Mg₂Cd₂S₃Se(010) surface in Cm, film thickness 10.3 Å
functional: PBEsol
electron affinity: 3.9 eV

InGa₃Se₃S in Pm, two-dimensional crystal, 1 layer thick
functional: PBEsol+D3
electron affinity: 4.0 eV

iron(II) pyrophosphate(010) surface in P2₁/c, film thickness 9.8 Å
functional: r2SCAN
electron affinity: 3.5 eV

KTlCu₂Cl₄(010) surface in I222, film thickness 11.0 Å
functional: HSE06
electron affinity: 2.6 eV

ScIn4N5 in Cm, (010) surface, 5.3 Å film
functional: optB88-vdW
electron affinity: 4.1 eV

double perovskite Ba₂YOsO₆(110) surface, film thickness 5.9 Å
functional: r2SCAN
remark: not the ground state
electron affinity: 2.7 eV

KAuCl₂(100) surface in C2/m, film thickness 8.1 Å
functional: LDA
electron affinity: 3.1 eV

ZnInNO(100) surface in Pca2₁, film thickness 14.7 Å
functional: HSE06
electron affinity: 4.6 eV

BaAlSnH in P3m1, (11-20) surface, 11.4 Å film
functional: vdW-DF-cx
electron affinity: 3.4 eV

InGa₂As₂Sb(100) surface in Imm2, film thickness 6.3 Å
functional: HLE17
electron affinity: 5.0 eV

SrPdTe(110) surface in I4₁md, film thickness 9.4 Å
functional: r2SCAN
electron affinity: 3.0 eV

Mg2TaN3, (100) film, about 10 Å thick ({11-20} on the underlying hexagonal axes), with Zn for the outermost Mg
functional: PBEsol
electron affinity: 3.5 eV

CaPb₂Br₆, two-dimensional crystal
functional: r2SCAN
electron affinity: 3.7 eV

Cd3Hg2SeTe4 in Imm2, (100) surface, 6.8 Å film
functional: PBEsol
electron affinity: 4.1 eV

RhAsS in P213, (001) surface, 14.4 Å film
functional: MVS
electron affinity: 4.8 eV

Mo₂RuTe₄(100) surface in P-1, film thickness 13.8 Å
functional: LDA
electron affinity: 4.6 eV

GeSi5 in P21/m, (010) surface, 3.9 Å film, hydrogen-capped
functional: r2SCAN
electron affinity: 2.8 eV

ordered Sn₀.₂Ge₀.₈Te(010) surface in Cm, film thickness 4.2 Å
functional: r²SCAN+rVV10
electron affinity: 4.0 eV

zinc-blende cadmium(II) selenide(110) surface in F-43m, film thickness 10.8 Å
functional: LDA
electron affinity: 4.8 eV
observed: CdSe (hexagonal, P63mc): electron affinity 4.95 eV

Ca2GeS4 in Fddd, (001) surface, 3.8 Å film
functional: HSE06
electron affinity: 3.1 eV

Pb₃CdS₂Se₂(10-10) surface in R-3m, film thickness 6.0 Å
functional: HSE06
electron affinity: 4.2 eV

ordered SnS₀.₅Se₁.₅ in P2/m, two-dimensional crystal, 1 layer thick
functional: rev-vdW-DF2
remark: doubtful
electron affinity: 5.6 eV

Ga5As4Sb in I-4m2, (100) surface, 4.1 Å film
functional: HSE06
electron affinity: 3.5 eV

SrZnAsF, (100)-oriented film, roughly 8 Å in thickness, outermost As sites occupied by Sb
functional: vdW-DF2
electron affinity: 3.1 eV